| Compound | Symmetry | Case | Method | Remark | Surface energy per unit area [J/m^2] |
|---|---|---|---|---|---|
| AgInSn | P3m1 | (11-20) surface, 5.0 Å slab | PET-OMat-S (machine-learned potential) | - | 0.4 |
| titanium(II) sulfide | P-6m2 | (11-20) surface, 8.1 Å slab | GGA-PBE | doubtful: it includes the strain energy of another functional's geometry | 1.7 |